{"formula": "La1 O12 Ta4", "sg": "#229", "case": "substitutional Sb impurity at the Ta site, substitution level 1/8", "xc": "r²SCAN", "remark": "doubtful", "substitution energy [eV]": 5.75}
{"formula": "La1 Mg1 Rh1 Si2", "sg": "#119", "case": "substitutional Zn impurity at the Si site, substitution level 1/10", "xc": "r²SCAN", "substitution energy [eV]": 1.23}
{"formula": "Bi1 O4 Te1", "sg": "#9", "case": "neutral Te monovacancy (3-fold site), supercell size: 24 atoms", "xc": "r²SCAN", "mean outward shift of the defect site's first shell of neighbours [Å]": -0.080, "largest shift of a host atom [Å]": 0.841}
{"formula": "Ag5 Sc1", "sg": "#38", "xc": "r²SCAN", "density of states within about 0.4 eV of the Fermi level [states/eV per atom]": 0.512}